Simulation summary

Sc2MgSe2Te2 in C2, no. 5; HSE03; me* 1.13 m₀
ordered InP0.875Sb0.125 in P-4m2, no. 115; DFT (r2SCAN); me* 0.06 m₀
Tl2PuCl6 in P-3m1; DFT (r2SCAN) (remark: doubtful); me* 8.63 m₀
LaYAl2O6 in Imm2, at 6 GPa; DFT (r2SCAN); me* 0.74 m₀
AlSiO3 in P-31m, no. 162, +1% isotropic strain within the (0001) plane; hybrid DFT (HSE06) (remark: doubtful: two programs disagree under PBEsol); me* 1.04 m₀
In3Se2S in P3m1, no. 156; DFT (LDA) (remark: doubtful: the gap is so narrow that the bands may be inverted); me* 0.07 m₀
Li7TaO6 in R3, +1% biaxial strain in the (10-10) plane; DFT (r2SCAN) (remark: doubtful); me* 2.69 m₀
alpha-PbO in P4/nmm, +2.25% shear strain between [100] and [001]; vdW-DF-cx; me* 0.30 m₀
AuS2Cl in C222_1, no. 20, under uniaxial strain of +1% in the [100] direction, other dimensions fixed; rev-vdW-DF2; me* 0.49 m₀
Sn3Mg4GeAs8 in P1, no. 1, -1% [001] uniaxial strain; mBEEF; me* 0.11 m₀
Ga4Al3P6As in R3m, on the lattice of In4Al3P6As; DFT (PBEsol); me* 0.07 m₀
TiGa4O8 in C2/m, no. 12, at p = 4 GPa; DFT (r2SCAN); me* 1.23 m₀
zinc-blende beryllium sulphide in F-43m, no. 216, +2% isotropic strain within the (001) plane; hybrid DFT (HSE06); me* 0.36 m₀
boron nitride in Fmm2, no. 42; TASK; me* 0.47 m₀
HfAl2SrO6 in R32, no. 155; DFT (LDA); me* 0.68 m₀
ScPS2Se2 in P1; DFT (LDA); me* 0.81 m₀